Computed values

F dopant at the O site of amorphous Ga-Zn-O with cation ratio Ga:Zn = 1:1, EF at the conduction band edge, referenced to half the total energies of F2 and O2 / DD-PBE0 (remark: a learned potential made the glass; not checked against measurements) / standard deviation over sites of the formation energy (charge +1) 0.33 eV
an O vacancy holding one H in amorphous In-Sc oxide (In:Sc = 5:1), Fermi level at the conduction band minimum, against ½O2 and ½H2 / r2SCAN (remark: a learned potential made the glass; not checked against measurements; some of its traps are shallow in r2SCAN, and may ionise in a larger cell; at some sites another trap is over 1 eV lower) / standard deviation over sites of the formation energy (charge -1) 0.62 eV
oxygen vacancy in amorphous indium–gallium–tin oxide (In:Ga:Sn atomic ratio 4:1:1), EF at the CBM, referenced to ½O2 / HISS (remark: a learned potential made the glass; not checked against measurements) / standard deviation over sites of the formation energy (charge +2) 0.81 eV
an O vacancy in amorphous In-Mg-Zn oxide (In:Mg:Zn = 3:1:2), Fermi level at the conduction band minimum, against ½O2 / HSE06 (remark: a learned potential made the glass; not checked against measurements) / standard deviation over sites of the formation energy (charge +2) 0.75 eV
N dopant at the O site of amorphous In-Ga-O with cation ratio In:Ga = 1:5, EF at the conduction band edge, referenced to half the total energies of N2 and O2 / HSE06 (remark: a learned potential made the glass; not checked against measurements, and a related check on crystals missed; a single hole may be bound too weakly) / standard deviation over sites of the formation energy (charge 0) 0.22 eV
chlorine incorporated in place of oxygen in an amorphous oxide of In, Ga and Zn in the atomic ratio 1:4:1, EF at the conduction band edge, referenced to half the total energies of Cl2 and O2 / DD-PBE0 (remark: a learned potential made the glass; not checked against measurements) / standard deviation over sites of the formation energy (charge +1) 0.50 eV